Computed values

When MnGa<sub>7</sub>Mo<sub>8</sub>O<sub>32</sub> [Fmm2] is calculated with r²SCAN+U, the density is 5.93 g/cm³ and the energy above competing phases is 32 meV/atom.

When InGeS<sub>3</sub> [P-31m] is calculated with HSE06, the computed least direct gap is 2.64 eV and the computed band gap with spin-orbit coupling is 2.02 eV.

When DyIrSi [Pnma] is calculated with r2SCAN, the formation energy is -1.16 eV per atom.

When a (221) slab of Mg<sub>2</sub>Zn<sub>11</sub> [Pm-3] is calculated with r2SCAN, the surface energy is 0.93 J/m².

In experiments on CdTe (F-43m), the shear modulus is 14.2 GPa and the Young's modulus is 37 GPa (zincblende). When zinc-blende cadmium(II) telluride is calculated with r2SCAN, the shear modulus is 14.1 GPa and the Young's modulus is 38 GPa.

We ran r²SCAN+rVV10 on Y<sub>3</sub>MgZn<sub>4</sub> [R-3m] and found that its density is 5.44 g/cm³, its energy above competing phases is 35 meV/atom, its cohesive energy is 3.04 eV/atom and its states at Fermi level is 0.53 per eV per atom.

We ran r²SCAN+rVV10 on TmNiSn [Pnma] (remark: 4f moments left out) and found that its net magnetic moment is 0.00 μB per atom.

We ran r2SCAN on Sr<sub>3</sub>AlO [Pm-3m] and found that its formation energy is -1.27 eV per atom.